Calculations on an AlZn2Ru16Li(001) slab (space group C2/m) (slab: large) with r²SCAN yield an O adsorption energy (r2SCAN) of -0.89 eV.
With r²SCAN, we obtain for a GaPtFe2(110) slab (space group F-43m) (slab: large) an O adsorption energy (r2SCAN) of -0.53 eV.
With r²SCAN, we obtain for the (001) surface of Fe3Rh2Ga (space group P4/mmm) an O adsorption energy (r2SCAN) of 0.93 eV.
Calculations on a TlScB(0001) slab (space group R-3m) (slab: large) with r²SCAN yield an O adsorption energy (r2SCAN) of 1.21 eV.
With r²SCAN, we obtain for a PtNi2Co3(001) slab (space group C2/m) (slab: large) an O adsorption energy (r2SCAN) of 0.99 eV.
Calculations on the (0001) surface of Co3Ni (space group P63/mmc) with r²SCAN yield an O adsorption energy (r2SCAN) of -0.30 eV.
With r²SCAN, we obtain for an ordered Cu2Se2.5S0.5(100) slab (space group Pmmn) an O adsorption energy (r2SCAN) of 1.95 eV, an OH adsorption energy using the regularized-restored SCAN (r²SCAN) functional of 0.66 eV and a r2SCAN adsorption energy of O relative to that of OH of 1.29 eV.
Calculations on an IrOs(0001) slab (space group P-3m1) with r²SCAN yield an O adsorption energy (r2SCAN) of 0.93 eV, a N adsorption energy (r2SCAN) of 0.15 eV and a nitrogen adsorption energy minus oxygen adsorption energy with the r2SCAN meta-GGA functional of -0.79 eV.
Calculations on an AlAu4Pd5(010) slab (space group Cmmm) (slab: large) with r²SCAN yield an O adsorption energy (r2SCAN) of 2.73 eV, an OOH adsorption energy using the regularized-restored SCAN (r²SCAN) functional of 4.35 eV and a r2SCAN adsorption energy of O relative to that of OOH of -1.62 eV.
Calculations on a PdCo2Mn2Sb2(001) slab (space group P-4m2) (slab: large) with r²SCAN yield an O adsorption energy (r2SCAN) of 0.97 eV.
With r²SCAN, we obtain for an InAu8Pd3(0001) slab (space group P3m1) (slab: large) an O adsorption energy (r2SCAN) of 1.71 eV, an OOH adsorption energy using the regularized-restored SCAN (r²SCAN) functional of 4.06 eV and a r2SCAN adsorption energy of O relative to that of OOH of -2.34 eV.
Calculations on a CoSn-type TlPt(0001) slab (slab: large) with r²SCAN yield an O adsorption energy (r2SCAN) of 1.49 eV.